Simulation summary

Q: What does harmonic transition-state theory on RPBE//rev-vdW-DF2 give for the decomposition of adsorbed Ta(NH3)F4 to adsorbed Ta(NH2)F4 and adsorbed H on the nitrogen-terminated (10-11) face of ε-TaN?
A: The log10(kf/s⁻¹) at 200 °C is 0.1, the log10(kf/s⁻¹) at 300 °C is 2.2, the log10(kf/s⁻¹) at 400 °C is 3.7 and the base-10 logarithm of the per-site reverse rate constant in s⁻¹ at 300 °C and unit coverages is -6.3.

Q: What does harmonic transition-state theory on rev-vdW-DF2 give for F atom transfer from adsorbed SiF2I to the Si-terminated CoSi2(111) surface, leaving SiFI* (remark: this method missed its lab check on barriers)?
A: The log10(kf/s⁻¹) at 200 °C is 7.0, the log10(kf/s⁻¹) at 300 °C is 8.0, the log10(kf/s⁻¹) at 400 °C is 8.7 and the base-10 logarithm of the per-site reverse rate constant in s⁻¹ at 300 °C and unit coverages is 11.0.

Task: estimate the harmonic transition-state theory on RPBE//rev-vdW-DF2 result for the reaction NH* → H* + N* on Si-terminated TaSi2(10-12) (remark: the surface itself rearranges).
Answer: log10(kf/s⁻¹) at 200 °C -1.3, log10(kf/s⁻¹) at 300 °C 1.3, log10(kf/s⁻¹) at 400 °C 3.1 and base-10 logarithm of the per-site reverse rate constant in s⁻¹ at 300 °C and unit coverages 2.9

Q: What does harmonic transition-state theory on rev-vdW-DF2 give for the reaction HCO* → CO* + H* on Rh(111) precovered with 6.0 CO per nm² (1.01 nm² cell) (remark: this method missed its lab check on clean surfaces' barriers)?
A: The log10(kf/s⁻¹) at 200 °C is 9.0, the log10(kf/s⁻¹) at 300 °C is 9.7, the log10(kf/s⁻¹) at 400 °C is 10.3 and the base-10 logarithm of the per-site reverse rate constant in s⁻¹ at 300 °C and unit coverages is 0.5.

Q: What does harmonic transition-state theory on r2SCAN+rVV10//rev-vdW-DF2 give for the reaction CH3O* → CH3* + O* on Si-terminated PtSi(011) (axes b < a < c) (remark: the same calculation in rev-vdW-DF2 missed its lab check on barriers)?
A: The log10(kf/s⁻¹) at 200 °C is -11.5, the log10(kf/s⁻¹) at 300 °C is -7.3 and the log10(kf/s⁻¹) at 400 °C is -4.4.

Task: estimate the harmonic transition-state theory on r2SCAN+rVV10//rev-vdW-DF2 result for decomposition of adsorbed Ru(PF2)2 to adsorbed Ru(PF2) and adsorbed PF2 on the Ru(0001) surface (remark: the same calculation in rev-vdW-DF2 missed its lab check on barriers; the saddle has no imaginary mode on a rigid slab).
Answer: log10(kf/s⁻¹) at 200 °C 9.6, log10(kf/s⁻¹) at 300 °C 10.1, log10(kf/s⁻¹) at 400 °C 10.4 and base-10 logarithm of the per-site reverse rate constant in s⁻¹ at 300 °C and unit coverages 11.3

Q: What does harmonic transition-state theory on rev-vdW-DF2 give for H atom transfer from adsorbed HCN to the Al-terminated RuAl(100) surface, leaving CN* (remark: this method missed its lab check on barriers; the saddle has no imaginary mode on a rigid slab)?
A: The log10(kf/s⁻¹) at 200 °C is 3.9, the log10(kf/s⁻¹) at 300 °C is 5.6, the log10(kf/s⁻¹) at 400 °C is 6.9, the base-10 logarithm of the per-site reverse rate constant in s⁻¹ at 300 °C and unit coverages is 4.1 and the reactive sticking coefficient at 300 °C (log10) is 0.0.

Task: estimate the harmonic transition-state theory on rev-vdW-DF2 result for the reaction SiFI2* → SiI2* + F* on Si-terminated tetragonal WSi2(112) (remark: this method missed its lab check on barriers; the surface itself rearranges).
Answer: log10(kf/s⁻¹) at 200 °C 3.1, log10(kf/s⁻¹) at 300 °C 4.7 and log10(kf/s⁻¹) at 400 °C 5.9

Q: What does harmonic transition-state theory on r2SCAN+rVV10//rev-vdW-DF2 give for splitting of chemisorbed CH3CH2CH2 into adsorbed CH3CHCH2 and a hydrogen adatom on Si-terminated C54-type TiSi2(111) (remark: the same calculation in rev-vdW-DF2 missed its lab check on barriers)?
A: The log10(kf/s⁻¹) at 200 °C is -0.7, the log10(kf/s⁻¹) at 300 °C is 1.7, the log10(kf/s⁻¹) at 400 °C is 3.4 and the base-10 logarithm of the per-site reverse rate constant in s⁻¹ at 300 °C and unit coverages is 5.5.

Q: What does harmonic transition-state theory on optB88-vdW//rev-vdW-DF2 give for the reaction MoBr2* → MoBr* + Br* on Mo(110) (remark: the same calculation in rev-vdW-DF2 missed its lab check on barriers; the barrier may be too low, as DFT didn't follow the whole path)?
A: The log10(kf/s⁻¹) at 200 °C is 9.4, the log10(kf/s⁻¹) at 300 °C is 9.9, the log10(kf/s⁻¹) at 400 °C is 10.3 and the base-10 logarithm of the per-site reverse rate constant in s⁻¹ at 300 °C and unit coverages is 9.5.

Q: What does harmonic transition-state theory on rev-vdW-DF2 give for the reaction HCOO* → CO2* + H* on Cu(111) (remark: this method missed its lab check on barriers)?
A: The log10(kf/s⁻¹) at 200 °C is 3.5, the log10(kf/s⁻¹) at 300 °C is 5.3, the log10(kf/s⁻¹) at 400 °C is 6.6 and the base-10 logarithm of the per-site reverse rate constant in s⁻¹ at 300 °C and unit coverages is 4.7.

Q: What does harmonic transition-state theory on RPBE//rev-vdW-DF2 give for the reaction Ir(CH2CHCHCH2)(Cp)* → Ir(CH2CHCCH2)(Cp)* + H* on Ir(111) (remark: the reactant is unbound in this method, so this means little)?
A: The log10(kf/s⁻¹) at 200 °C is 10.4, the log10(kf/s⁻¹) at 300 °C is 11.0 and the log10(kf/s⁻¹) at 400 °C is 11.4.